Q: What does r2SCAN meta-GGA give for Mn substituting for Cu in Sr2Cu (I4/mcm) (1 in 8)?
A: The density of states within about 0.4 eV of the Fermi energy is 0.802 states/eV per atom, the DOS spin polarization near E$_{F}$ is -4.26 %, the net magnetic moment of the simulation cell (spin only) is 4.86 μ_B and the largest local spin magnetic moment μ$_{spin}$ is 4.383 μ_B.

Task: estimate the TM result for hexagonal HfTe(11-20) (P-6m2, #187) (7.4 Å thick).
Answer: ionisation energy 3.7 eV